Simulation summary

* amorphous Ta48Hf29Ba23 oxide: r2SCAN (remark: a learned potential made the glass) static dielectric constant 16.6
* Sn$_{22.5}$In$_{7.3}$Hf$_{4.8}$O$_{65.5}$ glass: r2SCAN (remark: a learned potential made the glass) static dielectric constant 16.2
* Al$_{16.6}$Sr$_{12.9}$Si$_{10.9}$O$_{59.6}$ glass: r2SCAN (remark: a learned potential made the glass) static dielectric constant 8.22
* Hf$_{19.4}$Si$_{11.9}$Al$_{4.7}$O$_{53.2}$N$_{10.9}$ glass: r2SCAN (remark: a learned potential made the glass) static dielectric constant 13.2
* Al$_{32.8}$La$_{7.2}$O$_{60}$ glass: r2SCAN (remark: a learned potential made the glass) static dielectric constant 12.6
* Si$_{23.4}$Sr$_{12.1}$Al$_{2.3}$O$_{62.3}$ glass: r2SCAN (remark: a learned potential made the glass) static dielectric constant 7.38
* amorphous Hf59La20Si11Al10 oxynitride with 45% N: r2SCAN (remark: a learned potential made the glass) static dielectric constant 20.7
* Si$_{31}$Mg$_{11.5}$O$_{25.9}$N$_{31.7}$ glass: r2SCAN (remark: a learned potential made the glass) static dielectric constant 8.32